Calculated properties

r²SCAN run on La5LuBi2O6 (space group #8) finished: volumetric mass density = 7.510 g/cm^3, avg. NN distance r_NN = 2.466 angstrom, unit-cell parameter a = 13.84 angstrom, unit-cell parameter b = 4.134 angstrom, cell parameter along the c axis = 12.29 angstrom, lattice angle β of the conventional cell = 119.5 deg
r²SCAN run on thortveitite-type Sc2Ge2O7, +3% biaxial strain parallel to (100), zero out-of-plane strain finished: minimum optical phonon frequency ω_min at the Γ point (imaginary modes negative) = 63.78 cm-1, mean electronic dielectric constant ε_∞ = 3.604, n_avg (long-wavelength limit, mean over directions) = 1.898; vs experiment: unstrained Sc2Ge2O7 (C2/m): refractive index = 1.847
N12-SX run on InRuAs (space group #189), lattice fixed to that of MgRuAs finished: calculated VBM–CBM gap = 0.00 eV
r2SCAN+D3(BJ) run on CuC2NH2I (space group P-1) finished: ΔH_f = -0.12 eV/atom
AM05 run on ScAu4 (space group #87) finished: N(E) within ~0.2 eV of E_F = 0.286 states/eV per atom
r2SCAN-L run on Ta2Nb4C3 (space group P3m1) (remark: doubtful: it includes the strain energy of another functional's geometry) finished: ΔH_f = -0.61 eV/atom
TASK run on NbIrPb (space group #216) finished: CBM effective mass = 0.27 mₑ
HSE12 run on Cs2KCuF6 double perovskite, biaxial ε_∥ = -2.4%, (111) plane finished: largest local magnetic moment (spin contribution) = 1.353 μB, E_strained − E_unstrained = 4.104 meV/atom, mean in-plane stress σ_∥ (positive = tensile) = -1.542 GPa
PBEsol run on Sr2Sb2O7 (space group Imma), -2.4% biaxial strain in the (001) plane, other dimensions held (remark: without LO-TO splitting) finished: highest optical phonon frequency at Γ = 807 cm-1
r2SCAN+SOC run on Ca2Ga3Al (space group Cm) finished: ΔH_f = -0.53 eV/atom
PBEsol run on Ba2CaAu (space group #123) finished: ⟨ρλ⟩ (orientational average) = 21.07 10⁻¹⁶ Ω m², resistivity–mean free path product in the basal plane = 19.59 10⁻¹⁶ Ω m², ρλ figure of merit for c-axis transport = 24.83 10⁻¹⁶ Ω m², Poisson's ratio ν_H in the Hill approximation = 0.281, v_L (polycrystal) = 2.524 km/s, v_t (polycrystal) = 1.394 km/s
r²SCAN run on Pd2P (space group #225) finished: minimum optical phonon frequency ω_min at the Γ point (imaginary modes negative) = 157.1 cm-1, electron-phonon coupling strength λ = 0.852, conduction-electron mean free path at 300 K = 4.350 nm
PBEsol run on CrCu3 (space group #221) finished: net magnetization = 0.00 μ_B/atom
PBEsol run on LaRuGa5 (space group #123) finished: calculated VBM–CBM gap = 0.00 eV
HSE12+SOC run on SrPtZn2Ga (space group #44) finished: N(E) within ~0.2 eV of E_F = 0.354 states/eV per atom
rVV10 run on CoSiSO2 (space group Pmc21), at 4 GPa finished: calculated VBM–CBM gap = 0.29 eV
HSE06 run on NaSnIrH6 (space group P3m1), on the lattice of NaPbIrH6 finished: calculated VBM–CBM gap = 2.21 eV
PET-OMat-S (machine-learned potential) run on Cd2HgS3 (space group #115) finished: mean atomic volume = 26.4 Å³/atom
PBEsol run on orthorhombic Cu2GeSe3, +1% biaxial strain parallel to (010), zero out-of-plane strain finished: N(E) within ~0.2 eV of E_F = 0.167 states/eV per atom, E_strained − E_unstrained = 2.158 meV/atom, mean in-plane stress σ_∥ (positive = tensile) = 1.582 GPa
r²SCAN run on GaAlNP (space group #9) finished: CBM effective mass = 0.35 mₑ
PBEsol run on Sm2ZnAl (space group #123) finished: N(E) within ~0.2 eV of E_F = 4.026 states/eV per atom, mean Fermi speed = 0.716 10⁵ m/s, spin polarization near E_F = 85.12 %, modulus of rigidity (Hill average) = 26.57 GPa, aggregate Young's modulus Y (VRH) = 66.44 GPa, C11 = 59.56 GPa
BEEF-vdW run on Pd3TeSe5 (space group #156) finished: ΔH_f = -0.23 eV/atom
r²SCAN run on PbGe2Si5 (space group #160) finished: volumetric mass density = 4.473 g/cm^3, avg. NN distance r_NN = 2.403 angstrom, unit-cell parameter a = 4.002 angstrom, cell parameter along the c axis = 39.56 angstrom, mean distance d_avg of the 4 nearest atoms from the Pb site = 2.587 angstrom
PBEsol run on CrNi4 (space group #87), lattice fixed to that of WNi4 finished: N(E) within ~0.2 eV of E_F = 1.408 states/eV per atom